According to PBEsol ΔSCF on r2SCAN+rVV10 geometries, a C atom (in C3H9HfNO; bonded to 2 H, N and C) of the adsorbed product of the step (O)2Hf(NEtMe)2* + H2O → (O)2Hf(NEtMe)(OH)* + HNEtMe (earlier: Hf(NEtMe)4 binds at O-H and loses NEtMe as HNEtMe, then the grafted group loses NEtMe as HNEtMe to another O-H) on amorphous SiO$_2$ with 4.1 OH groups/nm² (adsorbed at a surface density of 0.69 × 10¹⁴ per cm²) (remark: not checked against measurements; one small patch, and a learned potential made the glass; the surface is metastable, as it has a lower form; the product may have lower forms) has a C 1s core-level shift with respect to C bound to 2 H, N and C in gaseous TEMAH of 0.03 eV.
According to PBEsol ΔSCF on r2SCAN+rVV10 geometries, a C atom (bonded to 3 H and C) of intact adsorbed Pt(MeCp)Me3 on uncovered (111) face of iridium (adsorbed at a surface density of 0.98 × 10¹⁴ per cm²) (remark: not checked against measurements) has a core-level C 1s binding-energy shift (relative to C bonded to 3 H and C in gaseous Pt(MeCp)Me3, after adding the adsorbate-free surface's work function) of -0.58 eV.
At the RPBE ΔSCF on r2SCAN+rVV10 geometries level, a C atom (bonded to 2 H and 2 C; C-C 1.48 to 1.52 Å) of intact adsorbed Ru(EtCp)2 on bare RuAl (110) substrate (adsorbed at a surface density of 1.00 × 10¹⁴ per cm²) (remark: not checked against measurements; partly dissociated, with a bond stretched by over 18%; at best metastable, as a reacted form is lower) shows a core-level C 1s binding-energy shift (relative to C bonded to 2 H and 2 C in gaseous Ru(EtCp)2, after adding the adsorbate-free surface's work function) of -0.67 eV.
According to PBEsol ΔSCF on r2SCAN+rVV10 geometries, a C atom (bonded to 3 H and N; one of 2 alike) of intact adsorbed 1,3-dimethylimidazol-2-ylidene on amorphous HfO$_2$ with 6.7 OH groups/nm² (adsorbed at a surface density of 0.84 × 10¹⁴ per cm²) (remark: not checked against measurements; one small patch, and a learned potential made the glass) has a core-level C 1s binding-energy shift (relative to C bonded to 3 H and N in gaseous IMe) of -0.87 eV.